Calculated properties

We ran r²SCAN on rutile TiO₂ (+3% shear strain between [001] and [100]) and found that its computed smallest valence-to-conduction band gap at the same k-point is 2.158 eV. In the lab, unstrained TiO2 (rutile, P42/mnm) shows a smallest direct gap of 3.2 eV.